Simulation summary

vdW-DF-cx run on cubic NiRh3Al8 in #221 (remark: doubtful: it includes the strain energy of another functional's geometry) finished: alloy formation enthalpy from the Fm-3m parent compounds RhAl2 and NiAl2 = 6.117 meV per atom